rhombohedral WNb2B6 (R-3m) by HISS → vt (polycrystal) 4.821 km/s, θD from the mean sound velocity 767.6 K
triclinic In2MnS2Se2 (P1) by PBEsol → vt (polycrystal) 1.802 km/s, θD from the mean sound velocity 203.3 K